r2SCAN predicts that an Cu atom inserted into amorphous Sc$_2$O$_3$ (in charge state 0, mean value across supercells) (remark: not checked against measurements; a learned potential made the glass; charge or spin leaves the guest in some cells) has an E$_m$ for migration 10 Å away from the lowest-energy site of 1.33 eV.
PBEsol on rescaled r²SCAN geometries predicts that a freestanding 0.31-nm-thick (010)-oriented thin film of orthorhombic RhSi in Pnma (conduction along [001] at 300 K, 2 atomic planes thick) (remark: not checked against measurements; very sensitive to the Fermi level) has a ballistic electrical conductance per unit transverse length of 2.22 G₀/nm, a G$_{ballistic}$/A of 0.558 ×10¹⁵ S/m², a ballistic conductance per unit area relative to bulk of 2.32 and a σ/σ$_{bulk}$ (same constant τ) of 2.33.
HSE06 ΔSCF on r²SCAN geometries predicts that an In atom (with a share of the trapped electrons; neighbours O at 2.08, 2.19, 2.20 and 2.34 Å; nearest metal In at 2.81 Å; 2.25 Å from the defect) at an O vacancy (charge 0; the missing O was bonded to 4 In; nearest metals In at 2.2 Å, In at 2.2 Å, In at 2.4 Å, In at 2.4 Å and In at 3.1 Å) in In-Ga-Zn oxide (amorphous, 4:2:3 metal atomic ratio) (remark: not checked against measurements; a learned potential made the glass) has an In 3d BE shift vs. mean In BE of the defect-free film of 0.08 eV.
r²SCAN with semicore states gives a Ga atom (bonded to 4 O at 1.82 to 1.87 Å) in amorphous In-Ga mixed oxide with a molar In-to-Ga ratio of 1:2 (defect-free, melt-quenched sample 1) (remark: such values missed their lab check; a learned potential made the glass) a ⁷¹Ga quadrupole coupling C_Q (eQV_zz/h) of 19.0 MHz.
PBE0-D3(BJ)//ωB97X-D3(BJ) gives the gas-phase dissociative ionization e⁻ + Rh(Me-amd)2 → Rh(Me-amd)⁺ + Me-amd + 2 e⁻ (Me-amd: N,N'-dimethylacetamidinato) (remark: not checked against measurements) a 0 K thermochemical threshold energy of 10.12 eV.
RPBE-D3//r²SCAN+rVV10 gives AlMe2(OiPr) adsorbed on bare AlN(10-10) (coverage 0.59 per nm², reacted: split into AlC4H10O (on Al and N) and CH3 (on Al), 1 Al-C bond opened) (remark: not checked against measurements; counts from the monomer, though the vapour can be largely dimers; other products may be lower) a reactive adsorption energy relative to the gas-phase molecule (negative = exothermic) of -4.17 eV.
r²SCAN with a full core hole predicts that an O atom (neighbours Ga at 1.85 Å (which has 4 O), Zn at 1.97 Å (5 O), In at 2.12 Å (5 O)) in amorphous InGaZnO$_4$ (defect-free quenched configuration #3, spectral broadening 1 eV, measured ZnO peak used as the energy calibration standard) (remark: such values missed their lab check; a learned potential made the glass) has a leading-edge position of the O K-edge XAS at σ$_{abs}$ = 0.25 Mb of 531.91 eV, a center of mass of the O K-edge XAS spectrum between 528 and 548 eV of 538.51 eV, an E$_{peak}$ (O K-edge XAS, peak 1 of 3) of 534.3 eV, an O K-edge XAS peak position (peak 2 of 3) of 539.6 eV and a position of the 3rd of 3 oxygen K-edge X-ray absorption peaks of 545.4 eV.
LAK gives a stack of monoclinic ZrO2(010) between TiN(001) electrodes with 5.5 more O per nm² (interface 2) (remark: one small model of the interface; the same calculation in HSE06 failed its lab check on electron barriers) a hole Schottky barrier height at the metal/oxide interface of 2.73 eV.